According to a search for surface states (r2SCAN+rVV10), SnCu₂Tl₂Te₄ [Fmm2] (remark: may differ on a face or cut of like energy; a narrow gap among heavy atoms, without spin-orbit coupling) has a calculated intrusion of empty surface bands into the bulk gap of 0.00 eV, a calculated extension of filled surface states into the gap from the valence band edge of 0.01 eV and a calculated part of the energy gap Eg taken up by surface states of 0.01 eV.
At the a search for surface states (r2SCAN) level, Ti₂Pb₃O₇ [I4/mmm] shows a calculated intrusion of empty surface bands into the bulk gap of 0.00 eV, a calculated extension of filled surface states into the gap from the valence band edge of 0.00 eV and a calculated part of the energy gap Eg taken up by surface states of 0.00 eV.
At the a search for surface states (r2SCAN) level, Mg2SiO4 [Pbam] (remark: may differ on a face or cut of like energy) shows a calculated intrusion of empty surface bands into the bulk gap of 1.12 eV, a calculated extension of filled surface states into the gap from the valence band edge of 0.24 eV and a calculated part of the energy gap Eg taken up by surface states of 1.36 eV.
At the a search for surface states (r2SCAN) level, Ba3Lu2O6 [I4/mmm] (remark: may differ on a face or cut of like energy) shows a calculated intrusion of empty surface bands into the bulk gap of 0.00 eV, a calculated extension of filled surface states into the gap from the valence band edge of 0.11 eV and a calculated part of the energy gap Eg taken up by surface states of 0.11 eV.
According to a search for surface states (r2SCAN), Sr2MgUO6 [P21/c] (remark: may differ on a face or cut of like energy) has a calculated intrusion of empty surface bands into the bulk gap of 0.24 eV, a calculated extension of filled surface states into the gap from the valence band edge of 0.60 eV and a calculated part of the energy gap Eg taken up by surface states of 0.85 eV.
At the a search for surface states (r2SCAN) level, PtGeS [Pca2₁] shows a calculated intrusion of empty surface bands into the bulk gap of 0.14 eV, a calculated extension of filled surface states into the gap from the valence band edge of 0.23 eV and a calculated part of the energy gap Eg taken up by surface states of 0.37 eV.
According to a search for surface states (r2SCAN), InCd₂AgS₄ [Cm] has a calculated intrusion of empty surface bands into the bulk gap of 0.00 eV, a calculated extension of filled surface states into the gap from the valence band edge of 0.00 eV and a calculated part of the energy gap Eg taken up by surface states of 0.00 eV.
According to a search for surface states (r2SCAN), Zn₂SrN₂ [P3̄m1] has a calculated intrusion of empty surface bands into the bulk gap of 0.03 eV, a calculated extension of filled surface states into the gap from the valence band edge of 0.01 eV and a calculated part of the energy gap Eg taken up by surface states of 0.04 eV.
At the a search for surface states (r2SCAN) level, strontium monoaluminate [P2₁] (remark: may differ on a face or cut of like energy) shows a calculated intrusion of empty surface bands into the bulk gap of 0.11 eV, a calculated extension of filled surface states into the gap from the valence band edge of 1.08 eV and a calculated part of the energy gap Eg taken up by surface states of 1.19 eV.
According to a search for surface states (r2SCAN+rVV10), SnZnSbAs [Cc] (remark: may differ on a face or cut of like energy; a learned potential puts a cut that couldn't be used 0.07 J/m² lower; a narrow gap among heavy atoms, without spin-orbit coupling) has a calculated intrusion of empty surface bands into the bulk gap of 0.00 eV, a calculated extension of filled surface states into the gap from the valence band edge of 0.00 eV and a calculated part of the energy gap Eg taken up by surface states of 0.00 eV.
According to a search for surface states (r2SCAN+rVV10), Zn₈Te₇Se [F4̄3m] has a calculated intrusion of empty surface bands into the bulk gap of 0.00 eV, a calculated extension of filled surface states into the gap from the valence band edge of 0.00 eV and a calculated part of the energy gap Eg taken up by surface states of 0.00 eV.
According to a search for surface states (r2SCAN+rVV10), Sn₂Mg₂As₃P [C2] (remark: may differ on a face or cut of like energy) has a calculated intrusion of empty surface bands into the bulk gap of 0.18 eV, a calculated extension of filled surface states into the gap from the valence band edge of 0.00 eV and a calculated part of the energy gap Eg taken up by surface states of 0.18 eV.
According to a search for surface states (r2SCAN), In₂GeSe₄ [C2/m] has a calculated intrusion of empty surface bands into the bulk gap of 0.00 eV, a calculated extension of filled surface states into the gap from the valence band edge of 0.00 eV and a calculated part of the energy gap Eg taken up by surface states of 0.00 eV.
According to a search for surface states (r2SCAN+rVV10), HgCd2Te3 [Cc] (remark: may differ on a face or cut of like energy) has a calculated intrusion of empty surface bands into the bulk gap of 0.00 eV, a calculated extension of filled surface states into the gap from the valence band edge of 0.00 eV and a calculated part of the energy gap Eg taken up by surface states of 0.00 eV.
At the a search for surface states (r2SCAN) level, PtGeSe [Pca21] shows a calculated intrusion of empty surface bands into the bulk gap of 0.00 eV, a calculated extension of filled surface states into the gap from the valence band edge of 0.18 eV and a calculated part of the energy gap Eg taken up by surface states of 0.18 eV.
According to a search for surface states (r2SCAN), sillenite Bi₁₂PbO₂₀ (remark: may differ on a face or cut of like energy) has a calculated intrusion of empty surface bands into the bulk gap of 0.00 eV, a calculated extension of filled surface states into the gap from the valence band edge of 0.21 eV and a calculated part of the energy gap Eg taken up by surface states of 0.21 eV.
At the a search for surface states (r2SCAN) level, GaInN₂ [Pmc2₁] (remark: may differ on a face or cut of like energy) shows a calculated intrusion of empty surface bands into the bulk gap of 0.00 eV, a calculated extension of filled surface states into the gap from the valence band edge of 0.02 eV and a calculated part of the energy gap Eg taken up by surface states of 0.03 eV.
At the a search for surface states (r2SCAN) level, cadmium germanium diphosphide chalcopyrite (remark: may differ on a face or cut of like energy) shows a calculated intrusion of empty surface bands into the bulk gap of 0.32 eV, a calculated extension of filled surface states into the gap from the valence band edge of 0.00 eV and a calculated part of the energy gap Eg taken up by surface states of 0.32 eV.
According to a search for surface states (r2SCAN), SnGa₄O₈ [C2/m] has a calculated intrusion of empty surface bands into the bulk gap of 0.00 eV, a calculated extension of filled surface states into the gap from the valence band edge of 0.94 eV and a calculated part of the energy gap Eg taken up by surface states of 0.94 eV.
According to a search for surface states (r2SCAN), ilmenite-type zinc metagermanate has a calculated intrusion of empty surface bands into the bulk gap of 0.00 eV, a calculated extension of filled surface states into the gap from the valence band edge of 0.01 eV and a calculated part of the energy gap Eg taken up by surface states of 0.01 eV.
At the a search for surface states (r2SCAN) level, SrZn2P2 [P-3m1] shows a calculated intrusion of empty surface bands into the bulk gap of 0.00 eV, a calculated extension of filled surface states into the gap from the valence band edge of 0.00 eV and a calculated part of the energy gap Eg taken up by surface states of 0.00 eV.
At the a search for surface states (r2SCAN+rVV10) level, Cd₄HgSe₅ [R3m] (remark: may differ on a face or cut of like energy) shows a calculated intrusion of empty surface bands into the bulk gap of 0.00 eV, a calculated extension of filled surface states into the gap from the valence band edge of 0.00 eV and a calculated part of the energy gap Eg taken up by surface states of 0.00 eV.
At the a search for surface states (r2SCAN) level, spinel tritin tetranitride [Fd3̄m] (remark: may differ on a face or cut of like energy) shows a calculated intrusion of empty surface bands into the bulk gap of 0.00 eV, a calculated extension of filled surface states into the gap from the valence band edge of 0.96 eV and a calculated part of the energy gap Eg taken up by surface states of 0.96 eV.
At the a search for surface states (r2SCAN+rVV10) level, SnCdAg₂Se₂S₂ [C2] shows a calculated intrusion of empty surface bands into the bulk gap of 0.00 eV, a calculated extension of filled surface states into the gap from the valence band edge of 0.00 eV and a calculated part of the energy gap Eg taken up by surface states of 0.00 eV.
According to a search for surface states (r2SCAN), silver metaniobate [Cmcm] (remark: may differ on a face or cut of like energy; a learned potential puts a cut that couldn't be used 0.12 J/m² lower; the crystal distorts in a learned potential) has a calculated intrusion of empty surface bands into the bulk gap of 0.00 eV, a calculated extension of filled surface states into the gap from the valence band edge of 0.23 eV and a calculated part of the energy gap Eg taken up by surface states of 0.23 eV.
According to a search for surface states (r2SCAN), wurtzite gallium mononitride [P6₃mc] (remark: may differ on a face or cut of like energy) has a calculated intrusion of empty surface bands into the bulk gap of 0.18 eV, a calculated extension of filled surface states into the gap from the valence band edge of 0.10 eV and a calculated part of the energy gap Eg taken up by surface states of 0.27 eV.
At the a search for surface states (r2SCAN+rVV10) level, MgAg₂SiS₄ [I4̄2m] shows a calculated intrusion of empty surface bands into the bulk gap of 0.00 eV, a calculated extension of filled surface states into the gap from the valence band edge of 0.00 eV and a calculated part of the energy gap Eg taken up by surface states of 0.00 eV.
According to a search for surface states (r2SCAN), pyrochlore Nb₂Hg₂O₇ (remark: a learned potential puts a cut that couldn't be used 0.56 J/m² lower; the crystal distorts in a learned potential) has a calculated intrusion of empty surface bands into the bulk gap of 0.00 eV, a calculated extension of filled surface states into the gap from the valence band edge of 0.20 eV and a calculated part of the energy gap Eg taken up by surface states of 0.20 eV.
According to a search for surface states (r2SCAN), BaAuO2 [C2/m] has a calculated intrusion of empty surface bands into the bulk gap of 0.12 eV, a calculated extension of filled surface states into the gap from the valence band edge of 0.00 eV and a calculated part of the energy gap Eg taken up by surface states of 0.12 eV.
According to a search for surface states (r2SCAN), AlSr₃SbO₇ [I4mm] (remark: may differ on a face or cut of like energy; a learned potential puts a cut that couldn't be used 0.22 J/m² lower) has a calculated intrusion of empty surface bands into the bulk gap of 0.62 eV, a calculated extension of filled surface states into the gap from the valence band edge of 0.14 eV and a calculated part of the energy gap Eg taken up by surface states of 0.76 eV.
According to a search for surface states (r2SCAN+rVV10), Zn₃TeS₂ [Cc] (remark: may differ on a face or cut of like energy) has a calculated intrusion of empty surface bands into the bulk gap of 0.00 eV, a calculated extension of filled surface states into the gap from the valence band edge of 0.00 eV and a calculated part of the energy gap Eg taken up by surface states of 0.00 eV.
At the a search for surface states (r2SCAN) level, Cd₃PrP₃ [P6₃/mmc] (remark: 4f levels left out) shows a calculated intrusion of empty surface bands into the bulk gap of 0.00 eV, a calculated extension of filled surface states into the gap from the valence band edge of 0.08 eV and a calculated part of the energy gap Eg taken up by surface states of 0.08 eV.